{"compound": "Ti at the coincidence interface of Mo(110) with N-terminated wurtzite AlN(000-1)", "system": "substituting on the most compressed Mo site, one solute atom per 0.84 nm², matched at 6:5 surface cells, rotated by 19.5°, AlN strained by 1.4% and -0.6%", "method": "r2SCAN", "remark": "not checked against measurements; an idealized interface, with no sites tried inside the AlN", "E_seg vs. substitutional solute in bulk Mo (E_seg < 0: segregation favored) [eV]": -0.39}